Q: What does PBE give for Ag1 Co3 Nb2 in #166 (-1% uniaxial strain along [1-100])?
A: The density of states within about 0.2 eV of the Fermi level is 1.552 states/eV per atom, the spin polarisation near the Fermi level is -19.24 %, the largest spin moment on one atom is 1.347 μB, the energy relative to the unstrained cell is 0.919 meV/atom and the uniaxial stress, positive in tension is -1.995 GPa.